{"compound": "one fluorine atom introduced into the amorphous Ta50C25N25 structure", "system": "averaged over cells", "method": "r²SCAN", "remark": "not checked against measurements; a site's energy may be too low, if the glass itself settled; a most stable site has a host atom moved to another place, and a lower one may have been missed; an unconverged hop may be higher; the glass itself settled at a site, which makes this unsure; a learned potential made the glass", "ZPVE correction to the diffusion activation energy [eV]": 0.00}
{"compound": "an extra O atom in amorphous Ni60Nb40", "system": "mean over cells", "method": "r²SCAN", "remark": "not checked against measurements; an unconverged hop may be higher; a most stable site has a host atom moved to another place, and a lower one may have been missed; a learned potential made the glass", "ZPVE correction to the diffusion activation energy [eV]": -0.01}
{"compound": "one boron atom introduced into the amorphous TiSi structure", "system": "averaged over cells", "method": "r²SCAN", "remark": "not checked against measurements; the chain of hops may not join up in DFT; a learned potential made the glass", "ZPVE correction to the diffusion activation energy [eV]": -0.02}
{"compound": "an extra F atom in amorphous Ti42C17N41", "system": "mean over cells", "method": "r²SCAN", "remark": "not checked against measurements; a site's energy may be too low, if the glass itself settled; a cell of the glass isn't fully settled; the settled glass's own saddles weren't calculated, which makes the barrier unsure; a most stable site has a host atom moved to another place, and a lower one may have been missed; the glass itself settled at a site, which makes this unsure; a learned potential made the glass", "ZPVE correction to the diffusion activation energy [eV]": -0.01}